CaPdSeO$_{6}$ (P312, No. 149) / MACE-MPA-0 (machine-learned potential) / Hill shear modulus: 49.66 GPa / polycrystalline Young's modulus (Hill): 128.0 GPa / C$_{11}$: 226.6 GPa / C$_{12}$: 89.64 GPa / C$_{13}$: 56.12 GPa / C$_{33}$: 116.0 GPa
K2MgSnTe4 (I-42m) / PET-OMat-S+D3(BJ) (machine-learned potential) / Hill shear modulus: 12.45 GPa / polycrystalline Young's modulus (Hill): 31.13 GPa / C$_{11}$: 37.14 GPa / C$_{12}$: 13.99 GPa / C$_{13}$: 8.72 GPa / C$_{33}$: 50.05 GPa
Si$_{8}$GeCSn$_{6}$ (Cm, No. 8) / PET-MAD-S 1.6 (machine-learned potential) / Hill shear modulus: 37.63 GPa / polycrystalline Young's modulus (Hill): 95.25 GPa / maximum phonon frequency at Γ (simulation cell): 543.2 cm^-1 / mixing enthalpy with respect to P3m1 Si$_{4}$GeSn$_{3}$ and P3m1 Si$_{4}$CSn$_{3}$: -4.497 meV/atom / Hill-averaged Poisson ratio: 0.266 / Vickers hardness (empirical model): 5.682 GPa
tantalum vanadium silicide Ta$_{3}$V$_{2}$Si (Cmmm, No. 65) / PET-OMat-S (machine-learned potential) / Hill shear modulus: 46.10 GPa / polycrystalline Young's modulus (Hill): 127.6 GPa / maximum phonon frequency at Γ (simulation cell): 312.9 cm^-1 / mixing enthalpy with respect to Cmmm V$_{5}$Si and Cmmm Ta$_{5}$Si: 29.16 meV/atom / Hill-averaged Poisson ratio: 0.384 / polycrystalline longitudinal sound velocity: 4.555 km/s
In$_{3}$Au$_{2}$Sb$_{2}$P$_{3}$ (Cm, No. 8) / MACE-MPA-0 (machine-learned potential) / Hill shear modulus: 18.40 GPa / polycrystalline Young's modulus (Hill): 50.29 GPa / maximum phonon frequency at Γ (simulation cell): 193.1 cm^-1 / Hill-averaged Poisson ratio: 0.366 / polycrystalline longitudinal sound velocity: 3.308 km/s / polycrystalline transverse sound velocity: 1.518 km/s
Cd$_{3}$ZnS$_{3}$Te (Pm, No. 6) / DFT (PBEsol) / Hill shear modulus: 18.81 GPa / polycrystalline Young's modulus (Hill): 51.02 GPa / Hill-averaged Poisson ratio: 0.356 / polycrystalline longitudinal sound velocity: 4.046 km/s / polycrystalline transverse sound velocity: 1.913 km/s / θ$_{D}$ from the mean sound velocity: 218.3 K
ScGe$_{2}$TaO$_{8}$ (I$\bar{4}$m2, No. 119) / SevenNet-0+D3(BJ) (machine-learned potential) / Hill shear modulus: 79.59 GPa / polycrystalline Young's modulus (Hill): 211.5 GPa / C$_{11}$: 351.2 GPa / C$_{12}$: 98.62 GPa / C$_{13}$: 137.8 GPa / C$_{33}$: 416.5 GPa
manganese iron boride MnFe$_{3}$B$_{4}$ (Pc, No. 7) / MACE-MPA-0 (machine-learned potential) / Hill shear modulus: 180.7 GPa / polycrystalline Young's modulus (Hill): 426.3 GPa / maximum phonon frequency at Γ (simulation cell): 743.7 cm^-1 / mixing enthalpy with respect to I41/amd MnB and I41/amd FeB: 9.216 meV/atom / Hill-averaged Poisson ratio: 0.179 / polycrystalline longitudinal sound velocity: 8.060 km/s
cesium lithium manganese hydride Cs$_{2}$LiMnH$_{6}$ (P$\bar{3}$m1, No. 164) / DFT (PBEsol) / Hill shear modulus: 10.57 GPa / polycrystalline Young's modulus (Hill): 26.51 GPa / C$_{11}$: 35.28 GPa / C$_{12}$: 13.88 GPa
Li$_{2}$SiSe$_{3}$ (Cmc2$_{1}$, No. 36) / PET-OMAD-S (machine-learned potential) / Hill shear modulus: 12.30 GPa / polycrystalline Young's modulus (Hill): 32.62 GPa / maximum phonon frequency at Γ (simulation cell): 467.7 cm^-1 / Hill-averaged Poisson ratio: 0.326 / polycrystalline longitudinal sound velocity: 3.733 km/s / polycrystalline transverse sound velocity: 1.898 km/s
LiCd2GaTe4 (I-42m) / DFT (PBEsol) / Hill shear modulus: 13.52 GPa / polycrystalline Young's modulus (Hill): 35.94 GPa / C$_{11}$: 46.89 GPa / C$_{12}$: 27.83 GPa / C$_{13}$: 30.21 GPa / C$_{33}$: 46.22 GPa
SrAu2SnSe2S2 (C2) / PET-MAD-S 1.6 (machine-learned potential) (remark: doubtful: it relaxed to a cell whose proportions differ from the given one's by over 8%) / Hill shear modulus: 7.31 GPa / polycrystalline Young's modulus (Hill): 19.80 GPa / maximum phonon frequency at Γ (simulation cell): 330.3 cm^-1 / mixing enthalpy with respect to I222 SrAu$_{2}$SnSe$_{4}$ and I222 SrAu$_{2}$SnS$_{4}$: -1.337 meV/atom / Hill-averaged Poisson ratio: 0.354 / polycrystalline longitudinal sound velocity: 2.291 km/s